First-principles data

Crystal  Functional  Hf-N distance in the transition state (breaking bond) [Å]  Magnitude of the transition state's imaginary frequency (rigid slab) [cm-1]  Net Bader charge on the adsorbate in the transition state [e]  Zero-point correction to the forward barrier [eV]
reaction HfH(NH2)CpCl* → HfHCpCl* + NH2* on Hf/N-terminated HfN(100)  rev-vdW-DF2  3.08  189  -0.97  -0.04